formula	symmetry	case	functional	result
Rb3Ru2O8	R-3m	double counting: following, kelvin: 600	PBEsol+DMFT at 600 K, paramagnetic	DMFT gap in the paramagnetic phase 0.0 eV; maximum single-axis long-lived local moment of the paramagnetic phase from DMFT 0.9 Bohr magnetons; max. local √⟨m_z²⟩ (DMFT) 1.82 Bohr magnetons
tetragonal SrEu4O5	I4/m, #87	-	r2SCAN+U, with Eu²⁺ and U = 5 eV	r2SCAN+U energy of the lowest unoccupied 4f state 12.6 eV; highest filled 4f level in r2SCAN+U 2.3 eV